{"compound": "Cd₃Pb₂Se₃Te₂", "space_group": "#160", "system": "on the lattice of Hg2Cd3Se3Te2", "method": "HSE06", "calculated smallest direct gap [eV]": 1.576}
{"compound": "GeS₂", "space_group": "#152", "method": "r2SCAN", "calculated smallest direct gap [eV]": 2.358}